Simulation summary

Task: estimate the DFT-HSE06 result for TiO$_2$ in C2/m, monoclinic (at the lattice parameters of HfO$_2$).
Answer: theoretical E$_g$ 3.49 eV
When unstrained TiO2 (anatase, I41/amd) is measured, the band gap is 3.2 eV (bulk).

Q: What does r2SCANh give for CaSrMgMoO6 in F-43m, cubic?
A: The theoretical E$_g$ is 3.21 eV.

Q: What does r2SCAN+D3(BJ)+SOC give for TaPt$_2$S$_3$TeSe$_2$ in Cm, monoclinic?
A: The theoretical E$_g$ is 0.00 eV.

Task: estimate the DFT-PBEsol result for In6AsPS4 in C2/m.
Answer: theoretical E$_g$ 0.00 eV

Q: What does DFT (LDA) give for ordered Sr$_2$OI$_{1.5}$Br$_{0.5}$ in Cm, monoclinic?
A: The theoretical E$_g$ is 3.12 eV.

Q: What does DD-r2SCANH give for HfSeH$_2$ in R$\bar{3}$m, rhombohedral (-3% biaxial strain parallel to (0001))?
A: The theoretical E$_g$ is 1.11 eV.

Task: estimate the BEEF-vdW result for Ti$_4$MoCu$_3$ in P4/mmm, tetragonal (at the lattice parameters of Ti$_4$MoRu$_3$).
Answer: theoretical E$_g$ 0.00 eV

Q: What does DFT-HSE06 give for NbVN2 in Pmm2 (1 + 1 superlattice)?
A: The theoretical E$_g$ is 0.00 eV.

Task: estimate the HSE06+D3(BJ) result for H$_4$SnP$_2$F$_2$ in C2/m, monoclinic.
Answer: theoretical E$_g$ 2.14 eV

Task: estimate the r2SCAN+D3(BJ)-ATM result for Sc$_5$GaN$_6$ in Cm, monoclinic.
Answer: theoretical E$_g$ 2.98 eV

Task: estimate the DFT-HSE06 result for Tl$_2$SiSe$_3$ in P$\bar{1}$, triclinic (-0.8% biaxial strain parallel to (001)).
Answer: theoretical E$_g$ 2.32 eV
Measurements on unstrained Tl2SiSe3 (phase not stated) find a band gap of 2.1 eV.

Task: estimate the HSE12s result for Ag2HgGeSSe3 in Cm (+0.5% biaxial strain in the (001) plane).
Answer: theoretical E$_g$ 0.85 eV

Q: What does B3LYP give for rhombohedral MoS$_2$ (uniaxial strain ε = +3% along [11$\bar{2}$0])?
A: The theoretical E$_g$ is 1.70 eV.

Q: What does DFT (LDA) give for Tl$_2$H$_2$I$_3$Br in Fmm2, orthorhombic?
A: The theoretical E$_g$ is 1.22 eV.

Q: What does TASK give for FrAu$_2$CuSe$_2$ in C2/m, monoclinic (uniaxial strain ε = -2% along [010])?
A: The theoretical E$_g$ is 2.36 eV.

Task: estimate the MS0 result for full-Heusler MnFe$_2$Si (uniaxial strain ε = +1.5% along [001]).
Answer: theoretical E$_g$ 0.00 eV